First-principles data

crystal & symmetry & system & method & remark & result \\
\hline
Ag₂CuAu₉ & Cmmm, #65 & pressure: 8 GPa & DFT (r2SCAN) & - & mean density of states in a window of roughly ±0.4 eV centred on E_F 0.252 states/eV per atom \\
Hf2ZrW3N6 & P-62m & - & DFT (r2SCAN) & - & mean density of states in a window of roughly ±0.4 eV centred on E_F 0.164 states/eV per atom \\
Fe4GaAl5 & P4/mmm & no spin & optB86b-vdW & - & mean density of states in a window of roughly ±0.4 eV centred on E_F 0.923 states/eV per atom \\
Sc₂Ca₃O₇ & I4/mmm, #139 & with the lattice vectors of Ba₃Sc₂O₇ & DFT (r2SCAN) & doubtful: the average over energy may be far from the value at the Fermi level itself, and can even change the other way & mean density of states in a window of roughly ±0.4 eV centred on E_F 0.949 states/eV per atom \\
Zr3TiSe8 & R-3m & at 1 GPa & DFT (LDA) & doubtful & mean density of states in a window of roughly ±0.4 eV centred on E_F 0.209 states/eV per atom \\
Fe3N2 & I4/mmm & spins alternating (100) planes & PBEsol+SOC & - & mean density of states in a window of roughly ±0.4 eV centred on E_F 1.172 states/eV per atom; highest spin moment of any atom 2.514 Bohr magnetons; magnitude of the largest atomic orbital magnetic moment 0.068 Bohr magnetons \\
Bi₆Y₅La & C2/m, #12 & [100] axis strained uniaxially by -1.6% & WC & - & mean density of states in a window of roughly ±0.4 eV centred on E_F 0.180 states/eV per atom \\
VHf₃Te₈ & R-3m, #166 & - & r2SCAN+D3(BJ) & doubtful & mean density of states in a window of roughly ±0.4 eV centred on E_F 0.393 states/eV per atom; highest spin moment of any atom 1.799 Bohr magnetons \\